DFT results

Na2NiP2 (Cmcm, orthorhombic) by r2SCAN, of the electrons alone, at long wavelengths -> RI 3.737, optical birefringence 2.163
CsHfF5 (P4/mmm, tetragonal) by r2SCAN, of the electrons alone, at long wavelengths -> RI 1.413, optical birefringence 0.003
rock-salt AgCl (Fm-3m) by r2SCAN, of the electrons alone -> RI 2.127, optical birefringence 0.000; vs lab value: refractive index = 2.07 (chlorargyrite, at 589 nm, cubic)
NaAg2Cl3 (I4/mmm, tetragonal) by r2SCAN, of the electrons alone -> RI 1.939, optical birefringence 0.033
Li2PbO3 (C2/c, monoclinic) by r2SCAN, of the electrons alone -> RI 2.202, optical birefringence 0.171
AgRhS2 (Fd-3m, cubic) by r2SCAN, of the electrons alone, at long wavelengths -> RI 4.693, optical birefringence 0.000
Cd(HCO2)2 (Imm2, orthorhombic) by r2SCAN, of the electrons alone, at long wavelengths -> RI 1.597, optical birefringence 0.252
Ba3Ti2GeO9 (Cm, monoclinic) by r2SCAN, of the electrons alone -> RI 2.307, optical birefringence 0.031